Calculated properties

## cubic CoMn<sub>22</sub>C<sub>6</sub> (Fm-3m)
r2SCAN meta-GGA results
Mn 3d orbital occupancy per atom: 5.7
normalized first moment of the occupied Mn 3d projected density of states about E<sub>F</sub>: -2.89 eV
Co 3d orbital occupancy per atom: 7.9
normalized first moment of the occupied Co 3d projected density of states about E<sub>F</sub>: -2.00 eV
C 2p orbital occupancy per atom: 3.6
normalized first moment of the occupied C 2p projected density of states about E<sub>F</sub>: -5.27 eV